Calculations on CoPdPt₂Cu₁₀ (Pm) with OFR2 (remark: doubtful: it includes the strain energy of another functional's geometry) yield an energy of mixing from CoPtCu5 and PdPtCu5 in the R3m structure of 4.447 meV/atom.